## tetragonal Au4Ni3 in I4/mmm, in the ferromagnetic phase
DFT (PBEsol) results
computed band gap: 0.00 eV

## CuGaTi2Se6 in R3
WC results
computed band gap: 0.00 eV

## sinoite (Si2N2O), under +3.6% shear between [100] and [001]
HSE06 hybrid DFT results
computed band gap: 6.60 eV

## tetragonal AlGaS2 in I4/mcm
HSE06 hybrid DFT results
computed band gap: 0.72 eV

## trigonal Nb2C in P-3m1, (11-20) in-plane biaxial strain of +2%
r2SCAN meta-GGA results
computed band gap: 0.00 eV
experiment: unstrained NbC0.5 (alloy, orthorhombic): band gap = 0 eV (a metal, no gap)

## chalcopyrite AlCuTe2, (001) in-plane biaxial strain of +1.5%
HSE06 hybrid DFT results
computed band gap: 2.11 eV
experiment: unstrained AlCuTe2 (I-42d): band gap = 2.06 eV

## monoclinic Sn3Zn2Pb3S8 in Cm, lattice parameters set to Pb3Cd2Sn3S8 values
HSE06 hybrid DFT results
computed band gap: 1.03 eV

## trigonal In2CuNi3 in P3m1
HSE06 hybrid DFT results
computed band gap: 0.00 eV

## cubic ScNa3F6 in Fm-3m
HSE06 hybrid DFT results
computed band gap: 7.74 eV

## SrMoPO2 in P4/mmm, at 4 GPa
DFT (PBEsol) results
computed band gap: 0.00 eV

## hexagonal ScNaS2 in P63/mmc
LAK results
computed band gap: 2.31 eV

## orthorhombic MoAs2 in Cmc21, (001) in-plane biaxial strain of -1%
HSE06 hybrid DFT results
computed band gap: 0.00 eV
experiment: unstrained MoAs2 (C2/m): band gap = 0 eV (a metal, no gap)